Computed values

| crystal | system | method | remark | result |
|---|---|---|---|---|
| gaseous Cu(MeCp)2 | name: bis(methylcyclopentadienyl)copper | ωB97M-V//ωB97X-D3(BJ) | spin-contaminated | C 2p character of the orbital vacated on vertical ionization 77 %; Cu 3d character of the orbital vacated on vertical ionization 20 %; root-mean-square orbital radius r_rms of the electron removed by vertical ionization 2.2 angstrom |
| gaseous BMe2(OPh) | name: dimethyl(phenoxy)borane | ωB97M-V//ωB97X-D3(BJ) | - | C 2p character of the orbital vacated on vertical ionization 86 %; O 2p character of the orbital vacated on vertical ionization 11 %; root-mean-square orbital radius r_rms of the electron removed by vertical ionization 1.9 angstrom |